Computed values

## ilmenite-type ZnSiO3 (R-3), Co substituting for Zn, 1 in 8
hybrid DFT (HSE06) results
a: 4.743 Å
unit cell dimension c: 13.82 Å
mean distance between the dopant and its 3 nearest neighbours: 2.000 Å
ΔV_atom/V_atom: -0.033 %

## Ti3AlC (R-3m, no. 166), niobium substitutional on aluminum (NbAl), on 1 of 7 sublattice sites
DFT (r2SCAN) results
a: 5.910 Å
unit cell dimension c: 7.245 Å
mean distance between the dopant and its 12 nearest neighbours: 2.951 Å
ΔV_atom/V_atom: 0.964 %

## YPt2Ge (Pnma, no. 62), aluminum substitutional on germanium (AlGe), on 1 of 8 sublattice sites
DFT (r2SCAN) results
a: 7.352 Å
unit-cell parameter b: 7.050 Å
unit cell dimension c: 5.625 Å
mean distance between the dopant and its 9 nearest neighbours: 2.718 Å
ΔV_atom/V_atom: -0.035 %

## TaMoN (P4/nmm, no. 129), cadmium substitutional on tantalum (CdTa), on 1 of 8 sublattice sites
DFT (r2SCAN) results
a: 3.106 Å
unit cell dimension c: 7.777 Å
mean distance between the dopant and its 5 nearest neighbours: 2.405 Å
ΔV_atom/V_atom: 1.423 %

## TaAl2C2 (P63/mmc, no. 194)
DFT (PBEsol) results
a: 3.107 Å
unit cell dimension c: 14.58 Å

## TiZnBi, (001)-oriented slab, ~14 Å thick ({001} of the parent tetragonal lattice)
DFT (PBEsol) results
a: 4.159 Å
mean NN distance: 2.777 Å
distance between the outermost atomic planes: 11.32 Å

## TiMo3Se2Te6 (P3m1, no. 156), sulfur substitutional on tellurium (STe) (site 1 of 6), on 1 of 18 sublattice sites
r²SCAN+rVV10 results
a: 3.511 Å
unit cell dimension c: 27.59 Å
mean distance between the dopant and its 3 nearest neighbours: 2.412 Å
ΔV_atom/V_atom: -1.159 %

## Cu6MnWSe8 (P-4m2), Bi substituting for Se (next to 3 Cu and 1 Mn), 1 in 16
DFT (r2SCAN) results
a: 7.935 Å
unit cell dimension c: 5.607 Å
mean distance between the dopant and its 4 nearest neighbours: 2.698 Å
ΔV_atom/V_atom: 1.157 %

## TiIrSi (P31m, no. 157), tungsten substitutional on titanium (WTi), on 1 of 9 sublattice sites
DFT (r2SCAN) results
a: 6.393 Å
unit cell dimension c: 3.626 Å
mean distance between the dopant and its 15 nearest neighbours: 2.935 Å
ΔV_atom/V_atom: -0.659 %

## Sr2TaNbO6 (P4/mmm, no. 123)
DFT (r2SCAN) results
a: 4.033 Å
unit cell dimension c: 8.080 Å

## BaRh2Zn (R-3m, no. 166)
DFT (r2SCAN) results
a: 4.450 Å
unit cell dimension c: 16.46 Å
calculated density: 7.211 g/cm3
mean NN distance: 2.656 Å
minimum distance between any two atoms: 2.574 Å

## YCuO3 (Pnma, no. 62), barium substitutional on yttrium (BaY), on 1 of 8 sublattice sites
DFT (r2SCAN) results
a: 6.309 Å
unit-cell parameter b: 6.992 Å
unit cell dimension c: 5.286 Å
mean distance between the dopant and its 8 nearest neighbours: 2.642 Å
ΔV_atom/V_atom: 3.625 %

## Sn3Ge6Si14P (P1), middle pair
DFT (r2SCAN) results
a: 10.52 Å
unit-cell parameter b: 10.52 Å
unit cell dimension c: 11.25 Å
minimum P–P separation: 3.717 Å

## HfPt5Al (P4/mmm, no. 123), palladium substitutional on platinum (PdPt) (11-fold site), on 1 of 20 sublattice sites
DFT (r2SCAN) results
a: 3.996 Å
unit cell dimension c: 7.069 Å
mean distance between the dopant and its 11 nearest neighbours: 2.792 Å
ΔV_atom/V_atom: -0.058 %

## Pb3Sn2S4Se (C2, no. 5), bismuth substitutional on lead (BiPb) (site 3 of 3), on 1 of 15 sublattice sites
DFT (r2SCAN) results
a: 7.302 Å
unit-cell parameter b: 20.98 Å
unit cell dimension c: 4.265 Å
mean distance between the dopant and its 6 nearest neighbours: 2.874 Å
ΔV_atom/V_atom: 0.922 %

## Nb2Co, (101)-oriented slab, ≈10-Å-thick layer
DFT (PBEsol) results
a: 6.050 Å
unit-cell parameter b: 7.811 Å
mean NN distance: 2.489 Å
distance between the outermost atomic planes: 8.042 Å